formula; symmetry; theory; paramagnetic Curie–Weiss temperature [K]
orthorhombic Sc5CoGa2; Pbam; r²SCAN; 258
C24H24Cl6Cu2N4O8; P-1; r²SCAN+rVV10; -99
trigonal CuCoGaF6; P-31c; r²SCAN+U; -1.6
tetragonal Cu2CoGeSe4; I-4; r²SCAN; -141